Calculated properties

At the DFT (PBEsol) level, an iron substitutional on cobalt (site 2 of 3) in Co₃NiSi₂ in No. 31 (on 1 of 12 sublattice sites) shows a density of states N(E) averaged over approximately EF ± 0.4 eV of 0.853 states/eV per atom, a spin polarization P close to the Fermi level of -14.39 %, a net spin magnetic moment per cell of 5.296 μB and a highest spin magnetic moment among all atomic sites of 0.904 μB.

At the r2SCAN meta-GGA level, ZrTiO₄ in No. 13 shows a mean separation ⟨d⟩ between zirconium and its 8 closest neighbors of 2.220 angstrom.

According to r2SCAN meta-GGA, a neutral Nb vacancy in Nb3Mo5 in Im-3m (32-atom cell, Nb-rich) has a formation energy E_f of 4.71 eV.

At the HISS level, YIr4Ga6 in I-42m shows a density of states N(E) averaged over approximately EF ± 0.4 eV of 0.436 states/eV per atom.

At the r2SCAN+SOC level, the NbPt₂ (110) surface in No. 71 (film thickness 4.6 Å) shows a density of states N(E) averaged over approximately EF ± 0.2 eV of 0.577 states/eV per atom.

At the r2SCAN meta-GGA level, a niobium substitutional on tantalum in Ti₃TaC₂N₂ in No. 166 (on 1 of 4 sublattice sites) shows a lattice constant a of 3.057 angstrom, a cell parameter along the c axis of 29.92 angstrom, an average nearest-neighbor distance at the 6-coordinate dopant site of 2.211 angstrom and a ΔV/V (per-atom volumes) of 0.077 %.

At the r2SCAN meta-GGA level, the TiNbPdZn (110) surface in No. 99 (film thickness 7.9 Å) shows a mean nearest-neighbor separation of 2.660 angstrom, a slab thickness d between the centres of the outermost atoms of 6.004 angstrom and a minimum nearest-neighbour distance of 2.621 angstrom.

At the HSE06 hybrid DFT level, a neutral silver antisite on the chromium site in Rb₂AgCrCl₆ in No. 225 (40-site supercell) (remark: doubtful: the run may have ended in a false, metastable or unconverged electronic or spin state) shows a theoretical largest eigenvalue gap in the neighborhood of the Fermi level of 1.521 eV, a theoretical gap between the highest occupied and lowest unoccupied levels of 0.000 eV and a net spin magnetic moment per cell of 9 μB.

At the r2SCAN+SOC level, NbPt₆In in No. 123 shows a density of states N(E) averaged over approximately EF ± 0.4 eV of 0.348 states/eV per atom.

According to MACE-MPA-0 (machine-learned potential), Sn₂Si₃C₂Ge₃ in No. 119 (remark: doubtful: it relaxed to a cell whose proportions differ from the given one's by over 8%) has a min. optical phonon freq. at Γ (imag. as negative) of 52.11 1/cm.

At the HSE06 hybrid DFT level, VMoPd in P4/nmm shows a density of states N(E) averaged over approximately EF ± 0.4 eV of 0.651 states/eV per atom.

At the MS0 level, a neutral Pd-on-Ti antisite in MgTiPd in P4/nmm (54-atom cell, from the pure elements) (remark: doubtful: it includes the strain energy of another functional's geometry) shows a formation energy E_f of 0.33 eV.

According to DFT (PBEsol), the Sc₅ZrIn₄ (110) surface in No. 123 (film thickness 4.6 Å) has a surface energy γ of 1.18 J m-2.

According to r2SCAN meta-GGA, La₄Ni₃Sb₈ in No. 115 has a heat of formation of -0.89 eV atom⁻¹.

At the HSE06 hybrid DFT level, TaW₄Ge₂Si₈ in No. 139 shows a density of states N(E) averaged over approximately EF ± 0.4 eV of 0.132 states/eV per atom.

According to r2SCAN+D3(BJ), the (10-10) surface of SrMg2Ag2Sn2 in R-3m (5.4 Å film) has a theoretical Eg of 0.00 eV.

At the MACE-MPA-0 (machine-learned potential) level, Hf₆C₃O₂ in No. 12 shows a heat of formation of -1.59 eV atom⁻¹.

According to r2SCAN+rVV10, As substituting for Te (next to 3 Ba, 2 Ca and 1 Sr) in Ba2SrCaTe4 in P2/m (6.25% As) has a net spin magnetic moment per cell of 1 μB and a highest spin magnetic moment among all atomic sites of 0.600 μB.

At the WC level, a germanium substitutional on niobium in fergusonite LuNbO₄ in No. 15 (on 1 of 4 sublattice sites) shows a net spin magnetic moment per cell of 0.999 μB and a highest spin magnetic moment among all atomic sites of 0.186 μB.

At the HSE06 hybrid DFT level, Zr2Co3Si4 in Cmce (remark: doubtful: it includes the strain energy of another functional's geometry) shows a heat of formation of -0.66 eV atom⁻¹.

According to HSE06 hybrid DFT, the Ir₆Zn₅Ge (010) surface in No. 65 (film thickness 19.1 Å) has a density of states N(E) averaged over approximately EF ± 0.2 eV of 0.243 states/eV per atom.

According to HSE06 hybrid DFT, the CuO (100) surface in No. 87 (film thickness 6.8 Å) (remark: doubtful: it includes the strain energy of another functional's geometry) has a surface energy γ of 0.33 J m-2.

At the r2SCAN+D4 level, the Cd₂Hg₃STe₄ (010) surface in No. 8 (film thickness 6.8 Å) (remark: doubtful: it includes the strain energy of another functional's geometry) shows a surface energy γ of 0.30 J m-2.

At the DFT (PBEsol) level, Cs₄PdPtTe₄ in No. 12 shows an effective mass of electrons of 0.73 m₀.

In the lab, undoped HgSe (F-43m) shows a band gap of 0.0 eV (zero-gap material). At the HSE06 hybrid DFT level, Bi substituting for Hg in cinnabar-type HgSe in P3221 (1 in 12) shows a theoretical largest eigenvalue gap in the neighborhood of the Fermi level of 0.928 eV and a theoretical gap between the highest occupied and lowest unoccupied levels of 0.000 eV.

According to rVV10, FePt₂ in No. 139 has a magnetic moment per atom of 1.17 μB/atom.

At the r2SCAN meta-GGA level, a chlorine substitutional on oxygen (next to 1 Ge) in CaTiGeO₅ in No. 15 (on 1 of 20 sublattice sites) shows a lattice constant a of 6.681 angstrom, a lattice constant b of 9.050 angstrom, a cell parameter along the c axis of 7.198 angstrom, a mean dopant–nearest-neighbour distance of 2.173 angstrom and a ΔV/V (per-atom volumes) of 3.253 %.

According to DFT (PBEsol), the CaTaN₂ (101̄0) surface in No. 166 (film thickness 9.1 Å) has a surface energy γ of 2.43 J m-2.

At the DFT-LDA level, an indium substitutional on thallium in Tl₂TeCl₂Br₄ in No. 12 (on 1 of 8 sublattice sites) shows a theoretical largest eigenvalue gap in the neighborhood of the Fermi level of 2.015 eV and a theoretical gap between the highest occupied and lowest unoccupied levels of 2.015 eV.

According to PET-OMat-S (machine-learned potential), La₆Hf₂Sc in No. 71 has a heat of formation of 0.17 eV atom⁻¹.

At the DD-RSH-CAM level, Ag₄Cu₄Ti₂SeS₇ in No. 5 (near pair) shows a theoretical largest eigenvalue gap in the neighborhood of the Fermi level of 2.936 eV and a theoretical gap between the highest occupied and lowest unoccupied levels of 2.936 eV.

According to r2SCAN meta-GGA, the NaMgCuF₆ (112̄0) surface in No. 149 (film thickness 5.1 Å) (remark: doubtful: the run may have ended in a false, metastable or unconverged electronic or spin state) has a magnetic moment per atom of 0.00 μB/atom.